PuBi (Fm-3m), (110) surface, 11.1 Å film | DFT (LDA) (remark: not the ground state) | theoretical band gap 0.00 eV